According to HSE06 hybrid DFT, FrLi3Na2P2 in R-3m, rhombohedral has a crystal density of 2.941 g/cm^3, an average distance from each atom to its closest neighbor of 2.686 Å, an a of 5.737 Å, a lattice constant c of 20.91 Å and an avg. distance from Li to its 2 NNs of 2.376 Å. According to r2SCAN meta-GGA, Au7Zn in Fm-3m, cubic has an a of 8.187 Å. At the r2SCAN meta-GGA level, a Mg-for-Zn substitution (next to 2 Pd and 10 Zn) in PdZn8 in I4/mmm, tetragonal (1 out of 24) shows a substitution energy of -0.12 eV. According to HSE06 hybrid DFT, a neutral Sc vacancy (13-fold site) in Sc3Ru2Au in P4/mmm (24-atom cell, from the pure elements) (remark: doubtful: it includes the strain energy of another functional's geometry) has an E_form of 4.09 eV.